DFT (PBE) gives Ga₃AlO₆ in Cm (+1% (001) biaxial strain) an electron effective mass of 0.26 m₀.
DFT (PBEsol) predicts that SiGe2N4 in P21/m (+1% biaxial strain in the (010) plane) has an electron effective mass of 0.33 m₀.
MACE-MPA-0 (machine-learned potential) predicts that GeSn4 in R-3m has a polycrystalline shear modulus in the Voigt-Reuss-Hill approximation of 10.41 GPa, an aggregate Young's modulus Y (VRH) of 28.49 GPa, an elastic stiffness coefficient c11 of 50.31 GPa, an elastic stiffness coefficient c12 of 29.40 GPa, an elastic stiffness coefficient c13 of 27.21 GPa and an elastic stiffness coefficient c33 of 55.94 GPa.
DFT (PBE) gives PtCu₂Co₂ in R3m (remark: doubtful) an ωp ∥ c of 5.308 eV.
DFT (PBEsol) gives V₄P₂O in P6̄m2 an average DOS within approximately ±0.2 eV of the Fermi level of 1.186 states/eV per atom.
DFT (PBE) predicts that TiSiO₄ in C2 has an electron effective mass of 3.07 m₀.
PW91 gives a sheet of Mo₄Se₇S an electron effective mass of 0.66 m₀.
DFT (PBEsol) predicts that CrAlF5 in Immm has a largest atomic spin magnetic moment of 3.035 μB.
HSE06@PBE predicts that W2S3Se in Pmm2 (-1% uniaxial strain along [001]) has a computed bandgap energy of 1.3 eV.
DFT (PBEsol) predicts that BiScO3 in Pnma (+3% uniaxial strain along [100], other dimensions held) (remark: doubtful) has a mh* (harmonic average over directions) of 1.062 m₀.
rSCAN gives HfSi₂O₆ in C222 (+2% [010] uniaxial strain) (remark: doubtful) a mh* (harmonic average over directions) of 2.041 m₀.
DFT (PBEsol) gives NbCrP in Pnma (remark: doubtful: it includes the strain energy of another functional's geometry) a ΔEf of -0.8 eV/atom.